{"compound": "Cu", "space_group": "Fm-3m", "system": "cleavage through a sheet of S on Cu sites in the (100) plane, 3.92 S per nm² or 1 per 4 primitive cells of the plane, neutral cell, cut between atomic planes 1.79 Å apart, with S on the relaxed surface after cleaving", "method": "r²SCAN", "Bader charge on S [e]": -0.74, "shortest S-Cu interatomic distance [Å]": 2.534, "height of sulfur relative to the outermost substrate atom [Å]": 0.19}
{"compound": "bare, unpassivated (110) RuAl", "system": "C atom (bonded to H, 2 C and Ru; C-C 1.42 to 1.43 Å, C-Ru 2.22 Å; one of 3 alike) of intact adsorbed Ru(EtCp)2, 1.00 nm⁻² coverage", "method": "r²SCAN ΔSCF on r²SCAN+rVV10 geometries", "remark": "not checked against measurements; partly dissociated, with a bond stretched by over 18%; at best metastable, as a reacted form is lower", "initial-state part of the C 1s shift (relative to C bonded to H, 2 C and Ru in gaseous Ru(EtCp)2, a mean over 3 such atoms, after adding the adsorbate-free surface's work function) [eV]": 1.87}